DFT results

r2SCAN meta-GGA run on NiSr2Si3 (#189) finished: cell volume per atom = 22.0 Å^3/atom
r2SCAN meta-GGA run on α-Ga2O3 finished: aa component of the lattice thermal conductivity tensor at 300 K (BTE with r2SCAN force constants) = 14.19 W/(m·K), κ_L along b at 300 K (r2SCAN, phonon BTE) = 14.19 W/(m·K), c-axis lattice thermal conductivity at 300 K from the Boltzmann transport equation with r2SCAN = 16.95 W/(m·K), phonon MFP at 50% of cumulative κ_L at 300 K from the Boltzmann transport equation with r2SCAN = 60.8 nm, mean κ_lat at 300 K with no phonon–isotope scattering (r2SCAN phonon BTE) = 15.23 W/(m·K), r2SCAN BTE 4ph share of heat-carrying phonon scattering at T = 300 K = 4.7 %; vs observed: Ga2O3 (β, C2/m): thermal conductivity = 21 W/(m K)